A Zn atom (bonded to 4 O; 2.66 Å from the defect) at an O vacancy holding two H (charge +2; as one H on metal and a hydroxyl; the missing O was bonded to 4 Zn; nearest metals Zn at 1.8 Å, Zn at 2.1 Å, Zn at 2.7 Å, Zn at 2.9 Å and Ga at 3.5 Å) in amorphous In-Ga-Zn-O (In:Ga:Zn = 1:3:6) was studied in HSE06 on r²SCAN geometries (remark: such values missed their lab check; a learned potential made the glass), where its ⁶⁷Zn NMR quadrupolar coupling parameter C_Q equals 17.4 MHz. A Zn atom (bonded to 4 O; 3.26 Å from the defect) at an O vacancy (charge 0; the missing O was bonded to 4 Zn; nearest metals Zn at 1.5 Å, Zn at 1.8 Å, Zn at 1.9 Å, Zn at 2.5 Å and Zn at 3.3 Å) in amorphous Ga-Zn oxide (Ga:Zn = 1:5) was studied in LAK on r²SCAN geometries (remark: such values missed their lab check; a learned potential made the glass), where its ⁶⁷Zn NMR quadrupolar coupling parameter C_Q equals -21.4 MHz. Within DFT-r2SCAN, a Zn atom (bonded to 5 O; to 6 O without the defect; 2.72 Å from the defect) at interstitial H (charge -1; as a hydroxyl; nearest metals Ga at 2.4 Å, Ga at 2.6 Å, Zn at 2.7 Å, Ga at 3.0 Å and Ga at 3.2 Å) in amorphous gallium-zinc oxide (5:1 Ga:Zn) (remark: such values missed their lab check; a learned potential made the glass; metals trap two of the electrons; includes a lasting rearrangement of the glass) is found to have a ⁶⁷Zn NMR quadrupolar coupling parameter C_Q of 19.6 MHz and an EFG asymmetry parameter η of 0.24. Within HSE06 on r²SCAN geometries, a Zn atom (bonded to 4 O and 1 H; to 4 O without the defect; 1.82 Å from the defect) at an O vacancy holding one H (charge -1; as H on metal; the missing O was bonded to 4 Zn; nearest metals Zn at 1.8 Å, Zn at 1.8 Å, Zn at 2.0 Å, Zn at 2.2 Å and Ga at 3.1 Å) in amorphous gallium-zinc oxide (1:2 Ga:Zn) (remark: such values missed their lab check; a learned potential made the glass; it may ionize in a larger cell; metals trap two of the electrons, and in HSE06 such forms are almost never as stable as charge +1) is found to have a ⁶⁷Zn NMR quadrupolar coupling parameter C_Q of -13.3 MHz.